Computed values

* α-Ga: PBE+rVV10L (remark: doubtful) mean carrier speed at the Fermi energy 7.213 10⁵ m/s
* rhombohedral Bi2GeSe2Te2 (space group R3m), free-standing 2D crystal, 1 layer: HSE03 calculated band gap Eg 0.6 eV